threefold-coordinated Ga atom with one dangling bond and three N neighbours, near the interface between Si₃N₄ and the polar faces of Al₀.₂₅Ga₀.₇₅N, 0.6 Å into the Al0.25Ga0.75N from interface 1, the metal face, (0001), of Al0.25Ga0.75N against Si3N4, total charge 0, reaction: Ga• + H2O → Ga-OH + H; r2SCAN+rVV10 (remark: one path at one site in one model; the bonds that change differ from those named; the products have a lower arrangement; not checked against measurements); EFS − E(DB⁰) − E(H₂O, gas) -0.49 eV